Compound  Symmetry  Case  Functional  Remark  Ionization potential [eV]  observed
InAlSe2(010) surface  Cc, monoclinic  8.7 Å film  r2SCAN  -  5.50  -
BeAg2I4  I-42m  (101) surface, 16.7 Å film  LDA  -  6.26  -
IrF4  Fdd2  (010) surface, 14.3 Å film  HSE06  -  7.54  -
AgCl  P42/mnm  (110) surface, 17.5 Å film  HSE06  doubtful: the cells may differ in a second way, such as a distortion that only some of them made, so their differences needn't come from the stated change  7.31  AgCl (Fm-3m): ionisation energy 7.55 eV (UPS)
PbMnBr4  P2/m, monoclinic  2D sheet, 2 layers  LDA  -  6.19  -
CdF2  P42/mnm  (110) surface, 10.8 Å film  r2SCAN  -  8.20  CdF2 (Fm-3m): ionisation energy 11.7 eV (photoemission threshold, UPS)
MgCd2ZnO4(010) surface  C2/m, monoclinic  6.3 Å film  HISS  -  5.99  -
Rb3Li2I5  Immm  (010) surface, 12.2 Å film  r²SCAN+D3(BJ)-ATM  -  5.57  -
HgTeCl  -  2D sheet  r2SCAN  -  5.68  -
NaLuSe2(11-20) surface  R-3m, rhombohedral  4.0 Å film  TASK  -  5.89  -
antipolar orthorhombic hafnium dioxide(010) surface  -  10.0 Å film  HISS+SOC  -  8.80  -
Hf2CN4(10-11) surface  P-3m1, trigonal  11.3 Å film  vdW-DF-C09  -  5.57  -
α-OsP4  P21/c  (010) surface, 9.3 Å film  r²SCAN+SOC  -  5.56  -
carborundum  R3m, rhombohedral  2D sheet, 3 layers  r²SCAN+rVV10  doubtful  4.63  SiC (phase not stated): ionisation energy 6.5 eV (approximate value)
VGeO4(110) surface  I4_1md, tetragonal  8.9 Å film  mBEEF  -  6.47  -
SrAl2Te4  -  thin (100)-oriented layer, about 12 Å thick (on the ordered crystal's own axes), with S for the outermost Te  PBEsol  -  5.37  -